Simulation summary

rev-vdW-DF2 run on As on Se's site in free-standing monolayer 1T-HfSe2 finished: favoured charge state q for EF in the middle of the gap = -1 e
r2SCAN+rVV10 run on Zr substituting for S in free-standing monolayer 2H-MoS2 finished: favoured charge state q for EF in the middle of the gap = 0.00 e
rev-vdW-DF2 run on vanadium on Ti's site in free-standing monolayer TiS3 finished: favoured charge state q for EF in the middle of the gap = 0.00 e
DFT-HSE06 run on Pd adatom on freestanding monolayer 1T-PtS2 (remark: a charge is only barely stable) finished: favoured charge state q for EF in the middle of the gap = 0.00 e, maximum stable defect charge q_max = 1 e, lower end of the range of stable charges = -1 e
DFT-HSE06 run on Nb on W's site beside Cl on S's site in free-standing monolayer 2H-WS2 finished: favoured charge state q for EF in the middle of the gap = 0.00 e, unique stable charge state = 0.00 e
rev-vdW-DF2 run on an adatom of Sn on free-standing monolayer InSe (remark: a further charge may be stable) finished: favoured charge state q for EF in the middle of the gap = 1 e
DFT-HSE06 run on trigonal Te (space group P3121), interstitial Mo, with the pure elements as reservoirs (remark: an unsure finite-size correction; a lower state may be missing; a hybrid suits this metal reservoir poorly; not checked against measurements) finished: favored charge state for the Fermi level at the gap center = 1 e
dielectric-dependent range-separated hybrid r2SCAN run on Pd adatom on freestanding monolayer 1T-ZrS2 finished: favoured charge state q for EF in the middle of the gap = 0.00 e, maximum stable defect charge q_max = 1 e, lower end of the range of stable charges = 0.00 e